Computed values

## NO* on Al/Ru-terminated RuAl(110), periodic surface cell of 1.01 square nanometres
rev-vdW-DF2 results
remark: not checked against measurements; lies above a mixture of thinner and denser layers in rev-vdW-DF2
adsorption energy per adsorbate averaged over the adlayer, 14.8 per square nanometre, negative if bound: -1.81 eV

## amorphous In-Ga-Zn oxide (In:Ga:Zn = 10:1:1), O atom (bonded to 3 In at 2.07 to 2.19 Å), defect-free, quenched sample 5
HSE06 on r²SCAN geometries results
remark: such values missed their lab check; a learned potential made the glass
¹⁷O C_Q: 5.45 MHz